{"formula": "CaMg3(10-11)", "sg": "P6_3/mmc, no. 194", "case": "11.8 Å slab", "xc": "r2SCAN+D4", "vacuum work function [eV]": 3.53}